DFT results

We ran r²SCAN on r²SCAN+rVV10 geometries on a surface Si atom (bonded to 3 Si, and to Cl of the adsorbate; 3.1 Å below the adsorbate-free surface's top heavy atom) beside reacted ClF3 (split into Cl (on Si) and 3 × F (on Si)) on Cl-covered Si(100)-p(2×1) with all dimers doubly occupied (one Cl per dimer Si) (coverage 0.85 per nm²) (remark: other products may be lower) and found that its initial-state Bader charge of Si (no core hole) is 0.62 e and its final-state Bader charge of Si, including the core-hole charge is -0.53 e.